First-principles data

[transition-state theory on r2SCAN+rVV10] amorphous SiO2 after drying, with exposed, strained Si and a free OH coverage of 1.4 per nm², reaction Si2H6 → SiH2(SiH3)* + H* (opening one of the surface's Si-O bonds), 1.45 nm² supercell, gas pressure 10 Pa (remark: this method missed its lab check on sticking probabilities; a lower, reacted state exists; one patch of a glass that a learned potential made; the slab has a lower form): Arrhenius activation energy Ea with the adsorbed state as initial state, T = 250 °C = 0.37 eV, log10 of the pre-exponential factor for the reaction from the adsorbed state in s⁻¹ at 250 °C = 10.7, log10[k(250 °C)/s⁻¹] for the adsorbed precursor state reacting = 7.2, lg(k_rev/s⁻¹), T = 250 °C = -2.5, log10 of the site-normalised forward rate (s⁻¹) at 250 °C, reverse step neglected = -0.2